Calculated properties

Crystal  Space group  Method  Result
Au2BiGe2  I4/mmm, No. 139  DFT-r2SCAN  N(E_F) 0.34 per eV per atom
AuCuS3Se  P21/m, No. 11  DFT-r2SCAN  second-order elastic constant C46 7.4 GPa
C13H12N4O2  P21/m, No. 11  r2SCAN+rVV10  ΔH_f -0.07 eV per atom
C10H10Cl2N2  C2/c, No. 15  r2SCAN+rVV10  distance to the convex hull 222 meV/atom; cohesion energy 4.85 eV per atom; density 1.58 g/cc
Fe15Mn  Pm-3m, No. 221  DFT-r2SCAN  ΔH_f 0.03 eV per atom
Am2O16Zr7  R-3, No. 148  DFT-r2SCAN  magnitude of m_s(Am) with SOC 5.93 μ_B; net spin moment with SOC 13.70 μB per formula unit
sodium lanthanum titanate  Pmn21, No. 31  r2SCAN shifted to the HSE06 gap  direct absorption onset at α = 1 μm⁻¹ 3.84 eV; calculated absorption onset energy minus bandgap 0.17 eV; direct absorption onset at α = 10 μm⁻¹ 4.16 eV; direct optical absorption coefficient α at λ = 589 nm 0.00 per μm; photovoltaic efficiency limit of a 0.5 μm film from direct optical transitions 0.2 %
Sc5Co2Ge  I4/mcm  DFT-r2SCAN  Co–Co nearest-neighbor distance 2.19 Å; d_NN(Sc–Co) 2.68 Å; d_NN(Sc–Ge) 2.89 Å
AcLa3O14Zr4  R-3m, No. 166  DFT-r2SCAN  energy offset between the first and second valence bands 0.00 eV
In2Pt9Sb  P4/mmm, No. 123  DFT-r2SCAN  5s orbital population per Sb atom (occupied states) 1.7; DOS-weighted average of E − E_F over occupied Sb 5s states -10.20 eV; 5p orbital population per Sb atom (occupied states) 2.9; DOS-weighted average of E − E_F over occupied Sb 5p states -5.96 eV
K3O5Ru  P3121, No. 152  DFT-r2SCAN  spontaneous magnetization 0.025 T
Ba2SiS4  Pnma  r2SCAN + SOC  valence-band spin splitting Δ_v 0.00 meV; valence-band linear Rashba/Dresselhaus spin-splitting coefficient 0.00 eV Å; conduction-band spin splitting 0.00 meV; SOC-induced spin-splitting parameter α (conduction band) 0.00 eV Å
BaPd2Sr2  P4/mbm, No. 127  DFT-r2SCAN  shear modulus 16.9 GPa; E 43.1 GPa; negative ratio of transverse to axial strain 0.27; density 5.57 g/cc; bulk modulus 31.5 GPa; universal anisotropy index (5G_V/G_R + K_V/K_R − 6) 0.15
F10I6Rb6Sn5  C2/m, No. 12  r2SCAN+rVV10  first-order pressure coefficient of the electronic gap -66.5 meV/GPa; calculated change in band gap per unit volumetric strain 1.19 eV; calculated derivative of the smallest direct gap with respect to ln V 1.19 eV; bulk modulus 18.0 GPa
Cs4TlPb3F12  Im-3m  DFT-r2SCAN  unscreened Drude plasma frequency ħω_p 1.52 eV; lowest plasmon energy 0.78 eV; interband transition threshold 1.07 eV; width Δ(ħω) of the transparency band above the plasmon 0.29 eV; solar absorptance of an opaque sample 90 %; T_lum (film thickness 10 nm) 98 %
PtU  Cmcm, No. 63  DFT-r2SCAN  ρλ product along the least favorable axis 24.0 ×10⁻¹⁶ Ω m²